B3PAsSb (Cm) was studied in SCAN (remark: doubtful: it includes the strain energy of another functional's geometry), where its E_f equals -0.01 eV atom⁻¹.

Within AM05, ordered Sc1.5In0.5N (P63/mmc) (remark: doubtful: it includes the strain energy of another functional's geometry) is found to have an E_f of -1.65 eV atom⁻¹.

Within PET-OMat-S (machine-learned potential), Sb3AsP12 (R3m) (remark: doubtful: it includes the strain energy of another functional's geometry) is found to have an E_f of 0.16 eV atom⁻¹.

Within hybrid DFT (HSE06), Ti5Si2N3 (Immm) is found to have an E_f of -1.17 eV atom⁻¹.

Sb4SiS8 (F-43m) was studied in DFT (r2SCAN), where its E_f equals -0.37 eV atom⁻¹.

Within hybrid DFT (HSE06), Cu3Al2Te6 (R3) (remark: doubtful: it includes the strain energy of another functional's geometry) is found to have an E_f of -0.26 eV atom⁻¹.

Within WC, Ba4Sr2N3H3 (C2/m) (remark: doubtful: it includes the strain energy of another functional's geometry) is found to have an E_f of -0.63 eV atom⁻¹.

Pb4GeTe5 (I4) was studied in DFT (r2SCAN), where its E_f equals -0.40 eV atom⁻¹.

RbH2SeI (Pmma) was studied in SevenNet-0 (machine-learned potential), where its E_f equals -0.63 eV atom⁻¹.

Cd2Hg4Zn6Te5Se7 (C2) was studied in DFT (PBEsol), where its E_f equals -0.39 eV atom⁻¹.

Within DFT (PBEsol), In5GaNP4As (R3) is found to have an E_f of -0.17 eV atom⁻¹.

A 2D form of Te2Se (R3m) (1 layer thick) was studied in HSE06+D3(BJ) (remark: doubtful: it includes the strain energy of another functional's geometry), where its E_f equals 0.26 eV atom⁻¹.

Within DFT (PBEsol), ordered Cu2SnTe2.5S0.5 (P1) is found to have an E_f of -0.14 eV atom⁻¹.

Within MACE-MPA-0 (machine-learned potential), ZrSn3S8 (P2/m) (remark: doubtful: it includes the strain energy of another functional's geometry) is found to have an E_f of -0.64 eV atom⁻¹.

Within DFT (PBEsol), Co2N (Pnnm) is found to have an E_f of -0.06 eV atom⁻¹.

Within PET-OMat-S (machine-learned potential), Hf5Bi4 (I4/m) is found to have an E_f of -0.14 eV atom⁻¹.